First-principles data

- AgCa2Ga5 (Cmcm): PET-MAD-S 1.6 (machine-learned potential) bulk modulus B 54 GPa
- CdSe4Sn3 (10-10) (R-3m), 6.0 Å film: DFT-LDA CBM depth below vacuum 4.85 eV
- Ag2LaZn (R-3m): DFT-LDA density of electronic states g(E) within roughly 0.2 eV on either side of the Fermi level 0.682 states/eV per atom, avg. Fermi velocity v_F 5.020 10⁵ m/s
- NSr3Zn (Pm-3m), neutral Zn vacancy, 35-atom cell, from the pure elements: r²SCAN formation enthalpy 0.42 eV
- SnTe2 (Pa-3): HSE theoretical band gap 0.00 eV
- Pd7Au5 (C2/m), (100) surface, 12.8 Å film: GGA-PBEsol surface energy 1.51 J/m²
- Ag2Au2Mg3 (0001) (R-3m), 6.7 Å film: GGA-PBEsol (remark: doubtful) work function Φ 3.93 eV
- L12 Fe3Pt (Pm-3m), Ir substitutional on Pt, 1 in 8: rev-vdW-DF2 density of electronic states g(E) within roughly 0.4 eV on either side of the Fermi level 1.269 states/eV per atom, spin polarization near E_F -38.02 %, total magnetization of the cell 66.39 Bohr magnetons, max. atomic spin moment m_s 2.665 Bohr magnetons
- HgCN2 (P21/c), Zn substituting for Hg, 1 in 8: HSE theoretical maximum bandgap in the neighbourhood of the Fermi energy 3.212 eV, theoretical energy gap between occupied and unoccupied states 3.212 eV
- ordered In0.5Al0.5As0.5Sb0.5 (11-20) (R3m), 6.5 Å film: HSE theoretical minimum direct band gap 0.926 eV
- InNi8Sc3 (P3m1), Lu substitutional on Sc (next to 1 In, 12 Ni and 3 Sc), 11.1% Lu: r²SCAN lattice parameter a 4.854 Å, unit-cell edge length c 7.927 Å, average distance from the impurity site to the 16 nearest atoms 2.897 Å, change in cell volume per atom 0.636 %
- LaLuO3 (P-6m2): MACE-MPA-0 (machine-learned potential) bulk modulus B 93 GPa
- CGe5SiSn (Cm): WC theoretical band gap 0.00 eV
- As2FeZr6 (P-62m): PET-OMat-S (machine-learned potential) C44 68.37 GPa, Poisson's ratio from the Hill-averaged bulk and shear moduli 0.282, polycrystalline P-wave velocity 5.232 km s⁻¹, polycrystalline transverse sound velocity 2.881 km s⁻¹, Debye temperature from elastic constants 355.5 K
- CN5NbTi5 (P3m1), neutral N-on-C antisite, 48-atom cell, from the pure elements: GGA-PBEsol formation enthalpy -1.92 eV
- Chevrel-phase Mo3S4, Br substitutional on S (3-fold site), 1 in 16: GGA-PBEsol energy of substitution -0.16 eV